Simulation summary

Task: estimate the rev-vdW-DF2 result for CH$_2$CN adsorbed on the mixed nickel/silicon-terminated (111) face of NiSi already carrying 2.6 nickel adatoms per square nanometer (1.16 nm² cell) (remark: this method missed its lab check on clean surfaces).
Answer: formation energy (gas-phase references: CH$_4$, NH$_3$, H$_2$) 2.53 eV and coverage-induced change in adsorption energy from the clean surface (positive if weaker) 0.53 eV

Task: estimate the r2SCAN+rVV10//rev-vdW-DF2 result for COOH adsorbed on Mo(321) precovered with 2.4 (Cp) per nm² (1.67 nm² cell) (remark: the same calculation in rev-vdW-DF2 missed its lab check on clean surfaces; the layer has a lower arrangement that the search missed).
Answer: formation energy (gas-phase references: H$_2$O, CH$_4$, H$_2$) 0.74 eV

Task: estimate the rev-vdW-DF2 result for CHOH adsorbed on PF$_3$-precovered Rh(111) with 3.0 PF$_3$ per nm² (1.01 nm² cell) (remark: this method missed its lab check on clean surfaces; an adsorbed state may be short-lived).
Answer: formation energy (gas-phase references: CH$_4$, H$_2$O, H$_2$) 1.14 eV and coverage-induced change in adsorption energy from the clean surface (positive if weaker) -0.07 eV

Task: estimate the HISS result for hydrogen interstitial (H_i) in a-In-Al-Zn-O with In:Al:Zn = 3:1:2 (mean over sites, Fermi level at the conduction band minimum, against ½H2) (remark: a learned potential made the glass; not checked against measurements).
Answer: defect formation energy E^f[X^q] for q = +1 -0.39 eV and ΔE$_f$ for q = -1, considering only hydridic H for q = -1 0.73 eV

Q: What does r2SCAN+rVV10//rev-vdW-DF2 give for RuCl2 adsorbed on Ru/Si-terminated CsCl-type RuSi(110) precovered with 14.4 Si per nm² (0.97 nm² cell) (remark: the same calculation in rev-vdW-DF2 missed its lab check on clean surfaces; the surface itself rearranges; an adsorbed state may be short-lived)?
A: The energy of formation from Ru(s), HCl(g) and H$_2$(g) is -2.06 eV and the coverage-induced change in adsorption energy from the clean surface (positive if weaker) is -0.77 eV.

Task: estimate the DFT-r2SCAN result for In_Al defect near the interface between amorphous Al$_2$O$_3$ and the amorphous InGaZnO$_4$ beneath it (1.4 Å into the amorphous Al2O3 from interface 2, at a site bonded to 4 O, Fermi level at the VBM of amorphous InGaZnO4, against tetragonal In and fcc Al) (remark: one site in one model; not checked against measurements).
Answer: E^f (q = 0) 4.26 eV

Q: What does DFT-HSE06 give for a single oxygen vacancy near the interface between (100)-oriented orthorhombic Hf$_{0.5}$Zr$_{0.5}$O$_2$ and the amorphous Al$_2$O$_3$ beneath it (2.3 Å into the amorphous Al2O3 from interface 1, at a site bonded to 3 Al, Fermi level at the VBM of orthorhombic Hf0.5Zr0.5O2, against O2 molecules) (remark: one site in one model; a lower structure may be missing; not checked against measurements)?
A: The E^f (q = +2) is -1.65 eV.

Q: What does HISS give for a Si vacancy near the interface of pseudomorphic Si$_{0.5}$Ge$_{0.5}$ on Si(001) (2.0 Å into the Si from interface 1, at a site bonded to 4 Si, Fermi level at the VBM of Si0.5Ge0.5, against Si) (remark: one site in one model; not checked against measurements)?
A: The E^f (q = -2) is 5.71 eV.

Q: What does HISS give for interstitial O atom in the vicinity of the a-HfO$_2$/a-In$_3$GaZn$_2$O$_8$ interface (5.4 Å into the amorphous In3GaZn2O8 from interface 2, bonded to 2 O at charge +2, bonded to 2 In + 1 Zn at charge -2, Fermi level at the VBM of amorphous In3GaZn2O8, against O2 molecules) (remark: one site in one model; includes a wider rearrangement of the stack; the defect moves or rebonds away from this site; not converged with the cell's size; its depth differs with its charge; not checked against measurements)?
A: The E^f (q = -1) is 3.25 eV and the E^f (q = -2) is 4.53 eV.

Task: estimate the optB88-vdW//rev-vdW-DF2 result for Ir(C2H4)Cp adsorbed on Ir(100) (remark: the same calculation in rev-vdW-DF2 missed its lab check; an adsorbate's ring lies on the surface, and has nearly left its metal).
Answer: energy of formation from Ir(s), CH$_4$(g) and H$_2$(g) 4.92 eV

Task: estimate the HSE06+D3(BJ) result for Mo substituting for Al near the interface of amorphous Al$_2$O$_3$ on single-layer MoS$_2$ (5.0 Å into the amorphous Al2O3 from interface 1, at a site bonded to 4 O, Fermi level at the VBM of monolayer MoS2, against bcc Mo and fcc Al) (remark: one site in one model; includes a wider rearrangement of the stack; not converged with the cell's size; a hybrid's energy for a metal is a doubtful reference; not checked against measurements).
Answer: E^f (q = +3) 1.45 eV and E^f (q = +1) 2.57 eV

Task: estimate the HISS result for a near-interface oxygen interstitial in a-HfO$_2$/ML-MoS$_2$ (0.2 Å into the monolayer MoS2 from interface 2, bonded to 1 Hf + 1 S at charge 0, bonded to 1 H + 2 Hf at charge -2, Fermi level at the VBM of monolayer MoS2, against O2 molecules) (remark: one site in one model; the defect moves or rebonds away from this site; its depth differs with its charge; not checked against measurements).
Answer: E^f (q = -2) 3.59 eV

Q: What does RPBE//rev-vdW-DF2 give for CH$_2$ adsorbed on Ru(0001) precovered with 2.9 tmm per nm² (1.02 nm² cell, tmm: trimethylenemethane) (remark: the same calculation in rev-vdW-DF2 missed its lab check on clean surfaces)?
A: The E$_{form}$ using CH$_4$ gas and H$_2$ gas as references is 1.64 eV and the coverage-induced change in adsorption energy from the clean surface (positive if weaker) is 0.70 eV.

Task: estimate the DFT-r2SCAN result for interstitial O in amorphous In-Ga-Zn oxide (In:Ga:Zn = 3:2:1) (at a site where it rests at charge 0 as a peroxide ion, with O bonded to In at 2.11 Å, In at 2.34 Å, In at 2.56 Å, and O bonded to In at 2.17 Å, In at 2.26 Å, In at 2.31 Å, Fermi level at the conduction band minimum, against ½O2) (remark: a learned potential made the glass; not checked against measurements, and a related check on crystals missed; a single hole may be bound too weakly; one site in one model; includes a lasting rearrangement of the glass).
Answer: defect formation energy E^f[X^q] for q = -1 0.07 eV

Task: estimate the DFT-HSE06 result for N_O defect near the interface between amorphous HfO$_2$ and the amorphous SiO$_2$ beneath it (1.3 Å into the amorphous HfO2 from interface 1, at a site bonded to 3 Hf, Fermi level at the VBM of amorphous HfO2, against N2 molecules and O2 molecules) (remark: one site in one model; includes a wider rearrangement of the stack; not converged with the cell's size; not checked against measurements).
Answer: E^f (q = +1) 3.29 eV

Q: What does optB88-vdW//rev-vdW-DF2 give for Co(CH3CH(CH3)NCHCNCH(CH3)CH3) adsorbed on Co/Si-terminated CoSi2(110) (remark: the same calculation in rev-vdW-DF2 missed its lab check)?
A: The formation energy referenced to solid Co and gas-phase CH$_4$, NH$_3$ and H$_2$ is 5.17 eV.

Task: estimate the optB88-vdW//rev-vdW-DF2 result for RuCp adsorbed on Al-terminated RuAl(100) precovered with 7.4 Al per nm² (1.07 nm² cell) (remark: the same calculation in rev-vdW-DF2 missed its lab check on clean surfaces).
Answer: energy of formation from Ru(s), CH$_4$(g) and H$_2$(g) 3.63 eV and coverage-induced change in adsorption energy from the clean surface (positive if weaker) -1.05 eV

Task: estimate the HISS result for O_i near the interfaces of the Hf$_{0.5}$Zr$_{0.5}$O$_2$/SiO$_2$/Si(001) stack (0.9 Å into the amorphous SiO2 from interface 1, the upper (001) face of Si against SiO2, bonded to 2 Si at charge +1, bonded to 2 Si at charge -2, Fermi level at the VBM of Si, against O2 molecules) (remark: one site in one model; the defect moves or rebonds away from this site; not converged with the cell's size; its depth differs with its charge; not checked against measurements).
Answer: E^f (q = -2) -1.57 eV

Task: estimate the DFT-r2SCAN result for O_i near the interfaces of the HfO$_2$/SiO$_2$/Si(110) stack (0.7 Å into the amorphous SiO2 from interface 1, the upper (110) face of Si against SiO2, bonded to 2 Si at charge 0, bonded to 2 Si at charge -2, Fermi level at the VBM of Si, against O2 molecules) (remark: one site in one model; its rebonding leaves an atom further out short of a bond; its depth differs with its charge; not checked against measurements).
Answer: E^f (q = -1) -0.46 eV and E^f (q = -2) 0.40 eV

Task: estimate the optB88-vdW//rev-vdW-DF2 result for Ta(CH$_3$)$_2$Cl* on Al-terminated Al$_3$Ta(110) precovered by C$_2$H$_5$* at 2.9 nm⁻² (1.4 nm² cell) (remark: the same calculation in rev-vdW-DF2 missed its lab check on clean surfaces).
Answer: formation energy referenced to solid Ta and gas-phase CH$_4$, HCl and H$_2$ -0.20 eV and coverage-induced change in adsorption energy from the clean surface (positive if weaker) -0.07 eV

Task: estimate the HISS result for Ga_Hf defect near the interface between amorphous HfO$_2$ and the amorphous InGa$_3$Zn$_2$O$_8$ beneath it (6.1 Å into the amorphous HfO2 from interface 1, at a site bonded to 7 O, Fermi level at the VBM of amorphous InGa3Zn2O8, against α-Ga and hcp Hf) (remark: one site in one model; a hybrid's energy for a metal is a doubtful reference; not checked against measurements).
Answer: E^f (q = 0) 7.90 eV and E^f (q = -1) 9.98 eV

Q: What does HSE06 (relaxed in HSE06) give for the molecular O$_2$ interstitial defect in amorphous InGaO (In/Ga = 1/5) (at a site beside a void where it rests at charge 0 as a triplet O2 molecule, with O bonded to no metal, and O bonded to no metal, Fermi level at the conduction band minimum, against O2 gas) (remark: a learned potential made the glass; not checked against measurements, and a related check on crystals missed; without dispersion; one site in one model)?
A: The defect formation energy E^f[X^q] for q = -1 is -0.20 eV and the defect formation energy E^f[X^q] for q = -2 is -0.95 eV.

Task: estimate the optB88-vdW//rev-vdW-DF2 result for PF$_2$ adsorbed on the (10$\bar{1}$1) facet of Ni$_2$Al$_3$ with Al as the terminating layer (remark: the same calculation in rev-vdW-DF2 missed its lab check; some starts fell apart, so it may be short-lived).
Answer: formation energy (gas-phase references: HF, PH$_3$, H$_2$) -2.01 eV

Task: estimate the optB88-vdW//rev-vdW-DF2 result for AlH$_2$ on θ-CuAl$_2$(101), Al/Cu termination (remark: the same calculation in rev-vdW-DF2 missed its lab check).
Answer: E$_{form}$ (ref. Al(s), H$_2$(g)) -0.15 eV